{"compound": "Ba3Sr2Ca4Mg3Si6O24", "space_group": "P3", "method": "r2SCAN + spin-orbit coupling", "spin-splitting energy ΔE (VB) [meV]": 2, "spin splitting ΔCB [meV]": 0.00}
{"compound": "KCu2TaS4", "space_group": "Ama2", "method": "r2SCAN + spin-orbit coupling", "spin-splitting energy ΔE (VB) [meV]": 0.00, "spin splitting ΔCB [meV]": 18, "linear spin-splitting coefficient of the conduction band [eV Å]": 0.26}
{"compound": "FKSe2Zr", "space_group": "P21/m, monoclinic", "method": "r2SCAN + spin-orbit coupling", "spin-splitting energy ΔE (VB) [meV]": 0.00, "valence-band spin-splitting constant [eV Å]": 0.00, "spin splitting ΔCB [meV]": 0.00, "linear spin-splitting coefficient of the conduction band [eV Å]": 0.00}
{"compound": "O6PdRaTe", "space_group": "P312, trigonal", "method": "r2SCAN + spin-orbit coupling", "spin-splitting energy ΔE (VB) [meV]": 110, "spin splitting ΔCB [meV]": 12}